1. adsorbed CCCC(C)O → adsorbed CCCCC + adsorbed O on η2-CuAl(001) with Al/Cu termination, lattice axes labelled so that b < c < a: harmonic transition-state theory on r²SCAN+rVV10//rev-vdW-DF2 (remark: the same calculation in rev-vdW-DF2 missed its lab check on barriers; the surface itself rearranges) log10 of the forward rate constant in s⁻¹ (200 °C) 1.2, log10 of the forward rate constant in s⁻¹ (300 °C) 3.4, log10 of the forward rate constant in s⁻¹ (400 °C) 4.9, log10 of the backward rate constant in s⁻¹ (300 °C, per site at unit coverages) -2.0
2. reaction MoCp2Cl2* + Al* → MoCp2Cl* + AlCl* on Mo(110) precovered with 14.3 Al per nm², 1.75 nm² surface supercell: harmonic transition-state theory on rev-vdW-DF2 (remark: this method missed its lab check on clean surfaces' barriers; the barrier may be too high, as the path starts above the reactants' lowest state; a lower path, on which other bonds change too, may exist; may be too fast, as any rise to the separated fragments isn't counted) log10 of the forward rate constant in s⁻¹ (200 °C, per site at unit coverages) 3.2, log10 of the forward rate constant in s⁻¹ (300 °C, per site at unit coverages) 4.5, log10 of the forward rate constant in s⁻¹ (400 °C, per site at unit coverages) 5.4
3. SiHCl3(ads) → SiHCl2(ads) + Cl(ads) on acac-precovered (1.9 nm⁻²) Ni/Si-terminated NiSi(111), 1.54 nm² cell, acac: acetylacetonate: harmonic transition-state theory on rev-vdW-DF2 (remark: this method missed its lab check on clean surfaces' barriers; the path may rise further; only an estimate, as no saddle converged) log10 of the forward rate constant in s⁻¹ (200 °C) 7.7, log10 of the forward rate constant in s⁻¹ (300 °C) 8.4, log10 of the forward rate constant in s⁻¹ (400 °C) 8.9, log10 of the backward rate constant in s⁻¹ (300 °C, per site at unit coverages) -1.5, log10 of the reaction probability per collision from the gas (300 °C, if the layer doesn't block it) -3.8
4. adsorbed SiHCl3 → adsorbed SiCl3 + adsorbed H on Co/Si-terminated CoSi(100) bearing 0.6 iPr-dad ligands per nm², 1.56 nm² cell, iPr-dad: 1,4-diisopropyl-1,4-diazabutadiene: harmonic transition-state theory on r²SCAN+rVV10//rev-vdW-DF2 (remark: the same calculation in rev-vdW-DF2 missed its lab check on clean surfaces' barriers; the energy of spin polarization is rev-vdW-DF2's; the slab's lower magnetic state isn't used; may be too fast, as any rise to the separated fragments isn't counted) log10 of the forward rate constant in s⁻¹ (200 °C) 10.4, log10 of the forward rate constant in s⁻¹ (300 °C) 10.9, log10 of the forward rate constant in s⁻¹ (400 °C) 11.3, log10 of the reaction probability per collision from the gas (300 °C, if the layer doesn't block it) 0.0
5. reaction Si3H8* → SiH3SiH2* + SiH3* on Ni-terminated δ-Ni2Si(100) (axes b < a < c) precovered with 5.7 CO per nm², 1.05 nm² surface supercell: harmonic transition-state theory on optB88-vdW//rev-vdW-DF2 (remark: the same calculation in rev-vdW-DF2 missed its lab check on clean surfaces' barriers; the layer rearranges into a higher form than its reference, and a lower one may exist; it may split as it lands; the barrier may be too high, as the path starts above the reactants' lowest state) log10 of the forward rate constant in s⁻¹ (200 °C) 0.8, log10 of the forward rate constant in s⁻¹ (300 °C) 2.7, log10 of the forward rate constant in s⁻¹ (400 °C) 4.0
6. the reaction SiClCH3* → CH3* + SiCl* on Mo/Si-terminated tetragonal MoSi2(110): harmonic transition-state theory on RPBE//rev-vdW-DF2 log10 of the forward rate constant in s⁻¹ (200 °C) 2.2, log10 of the forward rate constant in s⁻¹ (300 °C) 4.0, log10 of the forward rate constant in s⁻¹ (400 °C) 5.3, log10 of the backward rate constant in s⁻¹ (300 °C, per site at unit coverages) 8.9
7. reaction between surface-bound N2H4 and one iodine adatom to give NH2NH and HI, both adsorbed, on the N-terminated (10-11) face of epsilon-phase TaN: harmonic transition-state theory on r²SCAN+rVV10//rev-vdW-DF2 (remark: the same calculation in rev-vdW-DF2 missed its lab check on barriers) log10 of the forward rate constant in s⁻¹ (200 °C, per site at unit coverages) -3.5, log10 of the forward rate constant in s⁻¹ (300 °C, per site at unit coverages) -0.5, log10 of the forward rate constant in s⁻¹ (400 °C, per site at unit coverages) 1.5, log10 of the backward rate constant in s⁻¹ (300 °C, per site at unit coverages) 8.1
8. reaction EtCpH* → (EtCp)* + H* on Al-terminated Ni2Al3(10-11), EtCpH: 1-ethylcyclopentadiene: harmonic transition-state theory on optB88-vdW//rev-vdW-DF2 (remark: the same calculation in rev-vdW-DF2 missed its lab check on barriers) log10 of the forward rate constant in s⁻¹ (200 °C) 8.9, log10 of the forward rate constant in s⁻¹ (300 °C) 9.7, log10 of the forward rate constant in s⁻¹ (400 °C) 10.3, log10 of the backward rate constant in s⁻¹ (300 °C, per site at unit coverages) 5.4, log10 of the reaction probability per collision from the gas (300 °C) 0.0
9. the reaction Co(iPr-dad)2* → Co(iPr-dad)* + iPr-dad* on Co/Si-terminated CoSi2(110), iPr-dad: 1,4-diisopropyl-1,4-diazabutadiene: harmonic transition-state theory on r²SCAN+rVV10//rev-vdW-DF2 (remark: the same calculation in rev-vdW-DF2 missed its lab check on barriers) log10 of the forward rate constant in s⁻¹ (200 °C) 11.4, log10 of the forward rate constant in s⁻¹ (300 °C) 11.4, log10 of the forward rate constant in s⁻¹ (400 °C) 11.4, log10 of the backward rate constant in s⁻¹ (300 °C, per site at unit coverages) -24.3, log10 of the reaction probability per collision from the gas (300 °C) 0.0
10. reaction CH3OH* → CH3* + OH* on Ir(111) precovered with 1.9 (Cp) per nm², 1.61 nm² surface supercell: harmonic transition-state theory on RPBE//rev-vdW-DF2 (remark: the layer has a lower arrangement that the search missed) log10 of the forward rate constant in s⁻¹ (200 °C) -10.7, log10 of the forward rate constant in s⁻¹ (300 °C) -6.7, log10 of the forward rate constant in s⁻¹ (400 °C) -3.9, log10 of the backward rate constant in s⁻¹ (300 °C, per site at unit coverages) -3.7, log10 of the reaction probability per collision from the gas (300 °C, if the layer doesn't block it) -22.2
11. the reaction Al(CH3)2Cl* → Al(CH3)2* + Cl* on Al/Rh-terminated RhAl(110) precovered with 7.9 CH3 per nm², 1.01 nm² cell: harmonic transition-state theory on r²SCAN+rVV10//rev-vdW-DF2 (remark: the same calculation in rev-vdW-DF2 missed its lab check on clean surfaces' barriers; the saddle has no imaginary mode on a rigid slab; the layer rearranges into a higher form than its reference, and a lower one may exist; may be too fast, as any rise to the separated fragments isn't counted) log10 of the forward rate constant in s⁻¹ (200 °C) -13.4, log10 of the forward rate constant in s⁻¹ (300 °C) -9.2, log10 of the forward rate constant in s⁻¹ (400 °C) -6.3, log10 of the reaction probability per collision from the gas (300 °C, if the layer doesn't block it) -20.6
12. SiBr3N(CH3)2(a) → SiBr2N(CH3)2(a) + Br(a) on the Si-terminated (110) face of Mo5Si3: harmonic transition-state theory on rev-vdW-DF2 (remark: this method missed its lab check on barriers) log10 of the forward rate constant in s⁻¹ (200 °C) 9.2, log10 of the forward rate constant in s⁻¹ (300 °C) 9.7, log10 of the forward rate constant in s⁻¹ (400 °C) 10.1, log10 of the backward rate constant in s⁻¹ (300 °C, per site at unit coverages) -5.5, log10 of the reaction probability per collision from the gas (300 °C) -3.1
13. reaction Al(acac)I2* → Al(acac)I* + I* on Al-terminated NiAl(100), acac: acetylacetonate: harmonic transition-state theory on RPBE//rev-vdW-DF2 (remark: the barrier may be too low, as DFT didn't follow the whole path) log10 of the forward rate constant in s⁻¹ (200 °C) 6.5, log10 of the forward rate constant in s⁻¹ (300 °C) 7.4, log10 of the forward rate constant in s⁻¹ (400 °C) 8.0, log10 of the backward rate constant in s⁻¹ (300 °C, per site at unit coverages) 4.9, log10 of the reaction probability per collision from the gas (300 °C) 0.0
14. the reaction CH3OH* → CH2OH* + H* on Ru(10-15) precovered with 1.8 acac per nm², 1.69 nm² cell, acac: acetylacetonate: harmonic transition-state theory on RPBE//rev-vdW-DF2 log10 of the forward rate constant in s⁻¹ (200 °C) 3.0, log10 of the forward rate constant in s⁻¹ (300 °C) 4.7, log10 of the forward rate constant in s⁻¹ (400 °C) 5.9, log10 of the backward rate constant in s⁻¹ (300 °C, per site at unit coverages) 3.2
15. the reaction HfCp2* → Hf(Cp)* + (Cp)* on Si-terminated HfSi(210) (axes b < c < a): harmonic transition-state theory on r²SCAN+rVV10//rev-vdW-DF2 (remark: the same calculation in rev-vdW-DF2 missed its lab check on barriers; DFT didn't follow the whole path) log10 of the forward rate constant in s⁻¹ (200 °C) 5.8, log10 of the forward rate constant in s⁻¹ (300 °C) 7.2, log10 of the forward rate constant in s⁻¹ (400 °C) 8.1, log10 of the backward rate constant in s⁻¹ (300 °C, per site at unit coverages) 5.5
16. H transfer to the surface (SiHCl3* → SiCl3* + H*) on the Si-terminated NbSi2(10-12) slab with a preadsorbed Br layer of 6.5 atoms nm⁻², 1.53 nm² surface supercell: harmonic transition-state theory on RPBE//rev-vdW-DF2 (remark: the surface itself rearranges; the barrier may be too high, as the path starts above the reactants' lowest state; the layer rearranges into a higher form than its reference, and a lower one may exist; may be too fast, as any rise to the separated fragments isn't counted; the reactant is unbound in this method, so this means little) log10 of the forward rate constant in s⁻¹ (200 °C) -13.1, log10 of the forward rate constant in s⁻¹ (300 °C) -8.8, log10 of the forward rate constant in s⁻¹ (400 °C) -5.8
17. BH* + * → B* + H* on Rh(100), with * a surface site: harmonic transition-state theory on RPBE//rev-vdW-DF2 (remark: the saddle is mainly another motion than the bond's breaking) log10 of the forward rate constant in s⁻¹ (200 °C) 12.7, log10 of the forward rate constant in s⁻¹ (300 °C) 12.7, log10 of the forward rate constant in s⁻¹ (400 °C) 12.7, log10 of the backward rate constant in s⁻¹ (300 °C, per site at unit coverages) 10.0
18. adsorbed AlH2 → adsorbed AlH + adsorbed H on θ-CuAl2(101) with Al/Cu termination: harmonic transition-state theory on r²SCAN+rVV10//rev-vdW-DF2 (remark: the same calculation in rev-vdW-DF2 missed its lab check on barriers) log10 of the forward rate constant in s⁻¹ (200 °C) 11.5, log10 of the forward rate constant in s⁻¹ (300 °C) 11.8, log10 of the forward rate constant in s⁻¹ (400 °C) 12.0, log10 of the backward rate constant in s⁻¹ (300 °C, per site at unit coverages) 8.8
19. decomposition of adsorbed cyclo[C(CH3)(SiH2)CHCHCHCH] into the adsorbates cyclo[C(CH3)(SiH)CHCHCHCH] and H on ScSi(010) terminated by Sc and Si (unit cell with c < a < b): harmonic transition-state theory on r²SCAN+rVV10//rev-vdW-DF2 (remark: the same calculation in rev-vdW-DF2 missed its lab check on barriers) log10 of the forward rate constant in s⁻¹ (200 °C) 8.0, log10 of the forward rate constant in s⁻¹ (300 °C) 8.9, log10 of the forward rate constant in s⁻¹ (400 °C) 9.6, log10 of the backward rate constant in s⁻¹ (300 °C, per site at unit coverages) 7.5
20. Al(C2H5)3* splitting into Al(C2H5)2* and C2H5* on the (110) facet of D0₂₃-ZrAl3, Al-terminated: harmonic transition-state theory on r²SCAN+rVV10//rev-vdW-DF2 (remark: the same calculation in rev-vdW-DF2 missed its lab check on barriers; it probably has a faster way to split; the saddle is mainly another motion than the bond's breaking; a reactant or product has no intact minimum; further bonds break past the saddle) log10 of the forward rate constant in s⁻¹ (200 °C) 12.6, log10 of the forward rate constant in s⁻¹ (300 °C) 12.6, log10 of the forward rate constant in s⁻¹ (400 °C) 12.6, log10 of the reaction probability per collision from the gas (300 °C) 0.0
21. reaction Al(C2H5)3* → Al(C2H5)2* + C2H5* on Al-terminated Al3Ti(110) precovered with 2.9 CH3CH(CH3)O per nm², 1.4 nm² surface supercell: harmonic transition-state theory on rev-vdW-DF2 (remark: this method missed its lab check on clean surfaces' barriers; an adsorbed state may be short-lived; the layer rearranges into a lower form than its reference; may be too fast, as any rise to the separated fragments isn't counted) log10 of the forward rate constant in s⁻¹ (200 °C) 7.5, log10 of the forward rate constant in s⁻¹ (300 °C) 8.0, log10 of the forward rate constant in s⁻¹ (400 °C) 8.4
22. the reaction H2* + F* → HF* + H* on Ru/Si-terminated CsCl-type RuSi(110) precovered with 15.4 F per nm², 0.97 nm² cell: harmonic transition-state theory on optB88-vdW//rev-vdW-DF2 (remark: the same calculation in rev-vdW-DF2 missed its lab check on clean surfaces' barriers; the surface itself rearranges; the layer rearranges into a lower form than its reference; an adsorbed state may be short-lived; the layer has a lower arrangement that the search missed; the search may have missed a lower arrangement of the layer; may include a further rebuilding of the surface; the layer is metastable) log10 of the forward rate constant in s⁻¹ (200 °C, per site at unit coverages) 10.5, log10 of the forward rate constant in s⁻¹ (300 °C, per site at unit coverages) 10.9, log10 of the forward rate constant in s⁻¹ (400 °C, per site at unit coverages) 11.2, log10 of the backward rate constant in s⁻¹ (300 °C, per site at unit coverages) 3.3
23. reaction Rh(CH2CHCH2)(CO)2* → Rh(CO)2* + CH2CHCH2* on Si-terminated MnP-type RhSi(011) (axes b < a < c) precovered with 7.6 I per nm², 1.58 nm² surface supercell: harmonic transition-state theory on optB88-vdW//rev-vdW-DF2 (remark: the same calculation in rev-vdW-DF2 missed its lab check on clean surfaces' barriers; an adsorbed state may be short-lived; the surface itself rearranges; the layer rearranges into a higher form than its reference, and a lower one may exist; only an estimate, as no saddle converged; may be too fast, as any rise to the separated fragments isn't counted) log10 of the forward rate constant in s⁻¹ (200 °C) -18.0, log10 of the forward rate constant in s⁻¹ (300 °C) -13.1, log10 of the forward rate constant in s⁻¹ (400 °C) -9.7
24. reaction AlI3* → AlI2* + I* on Al/Sc-terminated Al3Sc(111) precovered with 2.5 (MeCp) per nm², 2.03 nm² surface supercell: harmonic transition-state theory on r²SCAN+rVV10//rev-vdW-DF2 (remark: the same calculation in rev-vdW-DF2 missed its lab check on clean surfaces' barriers; the surface itself rearranges; it may split as it lands; may include a further rebuilding of the surface; may be too fast, as any rise to the separated fragments isn't counted) log10 of the forward rate constant in s⁻¹ (200 °C) 11.2, log10 of the forward rate constant in s⁻¹ (300 °C) 11.3, log10 of the forward rate constant in s⁻¹ (400 °C) 11.5
25. HCl* → Cl* + H*, IrAl(110), Al/Ir-terminated, 7.8 Cl·nm⁻² pre-adsorbed, 1.02 nm² surface supercell: harmonic transition-state theory on r²SCAN+rVV10//rev-vdW-DF2 (remark: the same calculation in rev-vdW-DF2 missed its lab check on clean surfaces' barriers; the barrier may be too high, as the path starts above the reactants' lowest state; the layer rearranges into a higher form than its reference, and a lower one may exist) log10 of the forward rate constant in s⁻¹ (200 °C) 4.4, log10 of the forward rate constant in s⁻¹ (300 °C) 5.6, log10 of the forward rate constant in s⁻¹ (400 °C) 6.4, log10 of the reaction probability per collision from the gas (300 °C, if the layer doesn't block it) -7.1
26. surface step AlH(CH3)2(ads) → AlH(CH3)(ads) + CH3(ads) on Al/Co-terminated CoAl(110) with a preadsorbed CH2CHCH2 coverage of 3.3 nm⁻², 0.91 nm² surface supercell: harmonic transition-state theory on optB88-vdW//rev-vdW-DF2 (remark: the same calculation in rev-vdW-DF2 missed its lab check on clean surfaces' barriers; the saddle has no imaginary mode on a rigid slab; the barrier may be too low, as DFT didn't follow the whole path) log10 of the forward rate constant in s⁻¹ (200 °C) 0.0, log10 of the forward rate constant in s⁻¹ (300 °C) 2.2, log10 of the forward rate constant in s⁻¹ (400 °C) 3.7, log10 of the backward rate constant in s⁻¹ (300 °C, per site at unit coverages) -3.7, log10 of the reaction probability per collision from the gas (300 °C, if the layer doesn't block it) 0.0
27. reaction Ru(Me-amd)* + H* → Ru* + HMe-amd* on Al/Ru-terminated RuAl(110), HMe-amd: N,N'-dimethylacetamidine, Me-amd: N,N'-dimethylacetamidinate: harmonic transition-state theory on r²SCAN+rVV10//rev-vdW-DF2 (remark: the same calculation in rev-vdW-DF2 missed its lab check on barriers; the saddle is only one stage's, and another may be higher; DFT didn't follow the whole path; the slab's lower magnetic state isn't used) log10 of the forward rate constant in s⁻¹ (200 °C, per site at unit coverages) -9.2, log10 of the forward rate constant in s⁻¹ (300 °C, per site at unit coverages) -5.6, log10 of the forward rate constant in s⁻¹ (400 °C, per site at unit coverages) -3.1, log10 of the backward rate constant in s⁻¹ (300 °C, per site at unit coverages) 3.3
28. elementary step NH2(ads) + O(ads) → NH(ads) + OH(ads) on Si-terminated ZrSi2(021) with axes c < a < b: harmonic transition-state theory on r²SCAN+rVV10//rev-vdW-DF2 (remark: the same calculation in rev-vdW-DF2 missed its lab check on barriers) log10 of the forward rate constant in s⁻¹ (200 °C, per site at unit coverages) 3.9, log10 of the forward rate constant in s⁻¹ (300 °C, per site at unit coverages) 5.4, log10 of the forward rate constant in s⁻¹ (400 °C, per site at unit coverages) 6.5, log10 of the backward rate constant in s⁻¹ (300 °C, per site at unit coverages) 9.6
29. reaction HfCpCl3* + H* → HfCl3* + CpH* on Hf/N-terminated HfN(100): harmonic transition-state theory on RPBE//rev-vdW-DF2 (remark: the saddle is only one stage's, and another may be higher; DFT didn't follow the whole path) log10 of the forward rate constant in s⁻¹ (200 °C, per site at unit coverages) -2.9, log10 of the forward rate constant in s⁻¹ (300 °C, per site at unit coverages) -0.1, log10 of the forward rate constant in s⁻¹ (400 °C, per site at unit coverages) 1.9, log10 of the backward rate constant in s⁻¹ (300 °C, per site at unit coverages) 10.2
30. reaction SiH3Cl* → SiH3* + Cl* on Si-terminated IrSi(011) (axes b < a < c) precovered with 8.9 Cl per nm², 1.57 nm² surface supercell: harmonic transition-state theory on optB88-vdW//rev-vdW-DF2 (remark: the same calculation in rev-vdW-DF2 missed its lab check on clean surfaces' barriers; the layer rearranges into a higher form than its reference, and a lower one may exist) log10 of the forward rate constant in s⁻¹ (200 °C) -5.6, log10 of the forward rate constant in s⁻¹ (300 °C) -2.6, log10 of the forward rate constant in s⁻¹ (400 °C) -0.5, log10 of the backward rate constant in s⁻¹ (300 °C, per site at unit coverages) -2.9, log10 of the reaction probability per collision from the gas (300 °C, if the layer doesn't block it) -15.4
31. reaction SiH2Cl2* → SiH2Cl* + Cl* on Si-terminated Mo3Si(110) precovered with 3.7 PF3 per nm², 1.35 nm² surface supercell: harmonic transition-state theory on rev-vdW-DF2 (remark: this method missed its lab check on clean surfaces' barriers; the layer rearranges into a higher form than its reference, and a lower one may exist; an adsorbed state may be short-lived) log10 of the forward rate constant in s⁻¹ (200 °C) 8.8, log10 of the forward rate constant in s⁻¹ (300 °C) 9.6, log10 of the forward rate constant in s⁻¹ (400 °C) 10.1